First-principles data

CaTlSbBr2Cl4 (space group C2), -1.5% uniaxial strain along [001]; PBEsol; frequency of the lowest Γ-point optical mode (negative values denote imaginary frequencies): 22.11 cm^-1; average high-frequency dielectric constant: 3.902; orientationally averaged refractive index in the long-wavelength limit: 1.975
tetragonal CsZn4BiAs2 (space group P4/mmm); PBEsol; frequency of the lowest Γ-point optical mode (negative values denote imaginary frequencies): -38.81 cm^-1
Mg2AgInSe4 (space group I-42m), +0.75% biaxial strain in the (100) plane; HSE06; frequency of the lowest Γ-point optical mode (negative values denote imaginary frequencies): 49.66 cm^-1
tetragonal Mg2AuAg (space group P4/mmm); PBEsol; frequency of the lowest Γ-point optical mode (negative values denote imaginary frequencies): 50.76 cm^-1; 300 K lattice-scattering resistivity in the basal plane: 4.982 uOhm cm; phonon resistivity ρ_ph parallel to c at T = 300 K: 5.057 uOhm cm; electron-phonon interaction constant lambda: 0.289; 300 K electron mean free path: 20.02 nm
tetragonal ScSb2 (space group I4/mcm); HSEsol; frequency of the lowest Γ-point optical mode (negative values denote imaginary frequencies): 34.45 cm^-1
orthorhombic YRhC2 (space group Amm2); r2SCAN; frequency of the lowest Γ-point optical mode (negative values denote imaginary frequencies): 152.3 cm^-1
monoclinic CdZn2SSe2 (space group Cm), uniaxially strained by +3% along [100]; r2SCAN; frequency of the lowest Γ-point optical mode (negative values denote imaginary frequencies): 55.31 cm^-1; average high-frequency dielectric constant: 6.200; orientationally averaged refractive index in the long-wavelength limit: 2.490
Ti2ZnN MAX phase, under biaxial strain of +1% in the (0001) plane; r2SCAN; frequency of the lowest Γ-point optical mode (negative values denote imaginary frequencies): 84.84 cm^-1
rhombohedral Zr3O (space group R-3c); PBEsol; frequency of the lowest Γ-point optical mode (negative values denote imaginary frequencies): 109.0 cm^-1
Ag3CuCl4 (space group I-42m), +3.6% biaxial strain in the (100) plane, other dimensions held; GFN1-xTB (tight binding); frequency of the lowest Γ-point optical mode (negative values denote imaginary frequencies): 54.80 cm^-1
monoclinic Ca3Sn2PbTe6 (space group C2/m), under biaxial strain of +1% in the (001) plane; r2SCAN; frequency of the lowest Γ-point optical mode (negative values denote imaginary frequencies): -47.54 cm^-1
rhombohedral RbYS2 (space group R-3m); PBEsol; frequency of the lowest Γ-point optical mode (negative values denote imaginary frequencies): 78.07 cm^-1; mean phonon thermal conductivity κ_ph at a temperature of 300 K: 4.167 W m-1 K-1; 300 K lattice thermal conductivity (LTC) transverse to the c axis: 4.733 W m-1 K-1; lattice thermal conductivity κ_L along c at 300 K: 3.033 W m-1 K-1; isotropic average of the lattice thermal conductivity tensor at 300 K in the absence of isotopic disorder: 4.207 W m-1 K-1
orthorhombic diantimony triselenide, (010) biaxial strain, ε_∥ = -3%, ε_⊥ = 0; rVV10; frequency of the lowest Γ-point optical mode (negative values denote imaginary frequencies): 18.80 cm^-1
MgAgCu (space group P4/nmm); PBEsol (remark: doubtful: it relaxed to a cell whose proportions differ from the given one's by over 8%); frequency of the lowest Γ-point optical mode (negative values denote imaginary frequencies): 88.08 cm^-1
tetragonal YInCu (space group I4mm); PBEsol; frequency of the lowest Γ-point optical mode (negative values denote imaginary frequencies): 111.2 cm^-1; 300 K lattice-scattering resistivity in the basal plane: 23.52 uOhm cm; phonon resistivity ρ_ph parallel to c at T = 300 K: 36.27 uOhm cm; electron-phonon interaction constant lambda: 0.479; 300 K electron mean free path: 4.793 nm
orthorhombic WTa3 (space group Cmmm); PBEsol; frequency of the lowest Γ-point optical mode (negative values denote imaginary frequencies): 74.44 cm^-1; electron-phonon interaction constant lambda: 0.670; 300 K electron mean free path: 5.284 nm
cubic NaPbIrH6 (space group F-43m); LC-ωPBE; frequency of the lowest Γ-point optical mode (negative values denote imaginary frequencies): 64.51 cm^-1
monoclinic YScC (space group P2/m), uniaxially strained by +0.8% along [010]; PET-OMat-S (machine-learned potential); frequency of the lowest Γ-point optical mode (negative values denote imaginary frequencies): 124.2 cm^-1
tetragonal LaCuSi3 (space group I4mm); r2SCAN; frequency of the lowest Γ-point optical mode (negative values denote imaginary frequencies): 112.5 cm^-1
alpha-AuTi3 (space group Pm-3m); PBEsol; frequency of the lowest Γ-point optical mode (negative values denote imaginary frequencies): 149.0 cm^-1
rhombohedral Bi3SbSe2Te4 (space group R3m), uniaxially strained by -1.5% along [1-100]; r2SCAN+D3(BJ); frequency of the lowest Γ-point optical mode (negative values denote imaginary frequencies): 15.80 cm^-1
AsSeCl (space group P3m1), +3% biaxial strain in the (0001) plane; rVV10; frequency of the lowest Γ-point optical mode (negative values denote imaginary frequencies): 83.04 cm^-1
ScInO2 (space group P63/mmc); HSE06; frequency of the lowest Γ-point optical mode (negative values denote imaginary frequencies): -91.16 cm^-1
Y2B (space group R-3m); PBEsol; frequency of the lowest Γ-point optical mode (negative values denote imaginary frequencies): 110.0 cm^-1